Calculated properties

According to r2SCAN meta-GGA, the (010) H$_{30}$Li$_{6}$Mn$_{5}$Nb$_{4}$ surface (Imm2, orthorhombic) has a surface energy of 0.87 J/m2.
According to r2SCAN+rVV10, the (010) InSbSn$_{2}$ surface (Pmmn, orthorhombic) has a surface energy of 0.68 J/m2.
According to r2SCAN meta-GGA, the (100) BeMgSi$_{2}$ surface (P4$_{2}$/nmc, tetragonal) has a surface energy of 0.75 J/m2.
At the r2SCAN+rVV10 level, the (10$\bar{1}$) GeS$_{3}$Sn surface (C2/m, monoclinic) shows a surface energy of 0.15 J/m2.
According to r2SCAN meta-GGA, the (10$\bar{1}$7) GeNiTi surface (R3m, rhombohedral) (no spin) has a surface energy of 2.27 J/m2.
According to r2SCAN meta-GGA, the (10$\bar{1}$0) Al$_{2}$Mn$_{6}$NbTi$_{3}$ surface (P3m1, trigonal) has a surface energy of 2.14 J/m2.
At the r2SCAN meta-GGA level, the (100) GeSn$_{2}$ surface (C2/m, monoclinic) shows a surface energy of 0.82 J/m2.
According to r2SCAN meta-GGA, the (101) F$_{7}$H$_{8}$KN$_{2}$Si surface (P2$_{1}$2$_{1}$2$_{1}$, orthorhombic) has a surface energy of 0.29 J/m2.
According to r2SCAN meta-GGA, a V3Tc3MnRu(21-31) slab (R-3m) has a surface energy of 3.11 J/m2.
According to r2SCAN meta-GGA, the (210) orthorhombic CaMnO$_{3}$ surface has a surface energy of 1.56 J/m2.
According to r2SCAN meta-GGA, the (10$\bar{1}$1) Cr$_{8}$CuGdS$_{16}$Zn$_{2}$ surface (R3m, rhombohedral) (remark: perhaps lowered by a distortion) has a surface energy of 0.79 J/m2.
At the r2SCAN meta-GGA level, the (211) NV$_{3}$Zn$_{2}$ surface (P4$_{1}$32, cubic) shows a surface energy of 2.63 J/m2.
According to r2SCAN meta-GGA, the (010) CCs$_{4}$I$_{3}$N surface (Cm, monoclinic) has a surface energy of 0.13 J/m2.
According to r2SCAN meta-GGA, the (001) B$_{12}$Fe$_{5}$N$_{12}$Se$_{5}$ surface (P$\bar{1}$, triclinic) has a surface energy of 0.06 J/m2.
At the r2SCAN+rVV10 level, the (22-1) surface of Na2Sn2Se3 (C2/c) shows a surface energy of 0.35 J/m2.
According to r2SCAN meta-GGA, the (010) InLiSe$_{4}$Sn surface (I2$_{1}$2$_{1}$2$_{1}$, orthorhombic) has a surface energy of 0.37 J/m2.
According to r2SCAN meta-GGA, the (10$\bar{1}$0) BaIr$_{2}$Ni$_{2}$O$_{12}$Rb$_{3}$ surface (R3m, rhombohedral) has a surface energy of 0.55 J/m2.
According to r2SCAN meta-GGA, the (10$\bar{1}$1) C$_{3}$MnTa$_{4}$ surface (P6$_{3}$/mmc, hexagonal) has a surface energy of 2.52 J/m2.
According to r2SCAN meta-GGA, the (111) bcc Fe surface (Im$\bar{3}$m, cubic) has a surface energy of 2.76 J/m2. Measurements on Fe (δ, Im-3m) find a mean surface energy of 2.08 J/m² (at the melting point).
At the r2SCAN meta-GGA level, the (011) surface of Cr2AsP (Pmmn) shows a surface energy of 1.25 J/m2.
At the r2SCAN meta-GGA level, the (01-11) surface of Li3LaAs2 (P-3m1) shows a surface energy of 0.63 J/m2.
At the r2SCAN meta-GGA level, the (100) B$_{2}$BeC$_{2}$ surface (Pmmn, orthorhombic) shows a surface energy of 1.02 J/m2.
At the r2SCAN meta-GGA level, the (023) Hf$_{2}$MgO$_{5}$ surface (Cmcm, orthorhombic) shows a surface energy of 1.18 J/m2.
At the r2SCAN meta-GGA level, the (01$\bar{1}$5) C$_{3}$Ti$_{2}$W$_{2}$ surface (R$\bar{3}$m, rhombohedral) shows a surface energy of 2.26 J/m2.
According to r2SCAN meta-GGA, the (10-10) surface of Hg3Cd4Te6I2 (P3m1) (remark: may be polar) has a surface energy of 0.22 J/m2.
According to r2SCAN meta-GGA, the (111) BeCN$_{2}$ surface (Cc, monoclinic) (remark: may be polar) has a surface energy of 1.51 J/m2.
At the r2SCAN meta-GGA level, the (111) surface of VO (Cmcm) shows a surface energy of 1.81 J/m2.
According to r2SCAN meta-GGA, the (0001) BaCa$_{2}$F$_{4}$HMnP surface (R$\bar{3}$m, rhombohedral) has a surface energy of 0.27 J/m2.
According to r2SCAN meta-GGA, a LiGaSn2P4(103) slab (I-4) (remark: may be polar) has a surface energy of 0.74 J/m2.
At the r2SCAN meta-GGA level, the (01$\bar{1}$1) AlMgN$_{4}$NbW surface (P3m1, trigonal) shows a surface energy of 2.33 J/m2.
At the r2SCAN meta-GGA level, the (001) CuHg$_{2}$Pd$_{2}$Pt surface (P4mm, tetragonal) shows a surface energy of 1.19 J/m2.
At the r2SCAN meta-GGA level, the (001) Al$_{5}$Be$_{4}$Ni$_{3}$O$_{16}$ surface (P1, triclinic) shows a surface energy of 1.99 J/m2.